Calculated properties

Ga$_{2}$O$_{3}$ (amorphous), Ga atom (neighbours O at 1.83, 1.91, 1.97, 1.98 and 1.98 Å; nearest metal Ga at 2.72 Å; 4.62 Å from the defect) at an O vacancy (charge +1; the missing O was bonded to 3 Ga; nearest metals Ga at 1.7 Å, Ga at 2.1 Å, Ga at 2.4 Å, Ga at 2.6 Å and Ga at 3.3 Å)
functional: LAK on r2SCAN geometries
remark: not checked against measurements; a learned potential made the glass; the isotropic part lacks core polarization; this form is never the stable one in HSE06
isotropic hyperfine parameter for ⁶⁹Ga: 38.3 MHz
gallium-69 principal hyperfine value of least magnitude: 36.0 MHz
intermediate-magnitude ⁶⁹Ga A-tensor principal component: 36.4 MHz
principal ⁶⁹Ga hyperfine coupling constant of largest magnitude: 42.5 MHz

low-k organosilicate glass (SiCOH) with a 1:3 CH3:Si ratio (Si$_{30}$C$_{10}$O$_{55}$H$_{30}$ supercell), based on 5 structures with 125 atoms each
functional: r2SCAN+rVV10
remark: the glass is a bond-switching model
density: 1.81 g/cm³

O vacancy with added N near the amorphous HfO$_{2}$/amorphous InGaZn$_{4}$O$_{7}$ interface, 1.0 Å into the a-HfO$_{2}$ from interface 1
functional: DFT-r2SCAN
remark: one site in one model; the defect moves or rebonds away from this site; a lower structure may be missing; includes a wider rearrangement of the stack; not checked against measurements
energy of reaction for passivation, atoms referenced to N$_{2}$ molecules, Fermi energy at midgap of a-InGaZn$_{4}$O$_{7}$ (negative = exothermic): 3.16 eV
ΔE of the reaction defect + NH$_{3}$ → passivated defect + 3/2 H$_{2}$ at E$_{F}$ = midgap of amorphous InGaZn$_{4}$O$_{7}$ (ΔE < 0 exothermic): 4.15 eV

polar Pca2₁ phase of ZrO$_{2}$ with 6.25 cat.% Fe and compensating vacancies on 1.56% of O sites, 0 GPa, one Zr$_{30}$Fe$_{2}$O$_{63}$ quasirandom supercell, spatially uniform +P to −P switching, cross-plane oxygen motion through Pbcm
functional: r2SCAN+rVV10
mean anion travel with respect to the cation sublattice: 0.722 Å
effective charge of an anion over its travel: -2.01 e

the gas-phase dissociation Y(OMe)3 → Y(OMe)2 + OCH3
functional: r2SCAN-D4//ωB97X-D3(BJ)
remark: not checked against measurements
bond dissociation energy at 0 K: 4.49 eV

clean (100)-oriented tungsten surface, one impact of a neutral 8 eV He atom, normal incidence, impact parameters 1.21 and 1.58 Å to two top-layer W atoms, slab at 0 K, depth measured from the topmost host atom, positive inward
functional: r2SCAN molecular dynamics
remark: one trajectory, not a mean
projectile's kinetic energy 0.7 fs into the simulation: 7.95 eV
projectile's kinetic energy 4 fs into the simulation: 7.81 eV
projectile's kinetic energy 7.4 fs into the simulation: 7.44 eV
projectile's kinetic energy 10.9 fs into the simulation: 6.38 eV
projectile's kinetic energy 16.1 fs into the simulation: 2.10 eV
projectile's kinetic energy 20.4 fs into the simulation: 0.46 eV

atomic H adsorbed on diamond(111), with one H on each top C atom, at an adsorbate coverage of 1.14 per square nanometre
functional: r2SCAN+rVV10
surface deformation energy: 0.01 eV
interaction energy of adsorbate and substrate frozen in their adsorbed geometries: -0.13 eV
nonlocal vdW term of the adsorption energy: -0.04 eV
ΔZPVE upon adsorption: 0.04 eV
highest adsorbate harmonic frequency: 418 1/cm

gaseous SeOF, name: fluorooxoselenium
functional: CCSD(T)//ωB97X-D3(BJ)
electron affinity (adiabatic): 1.78 eV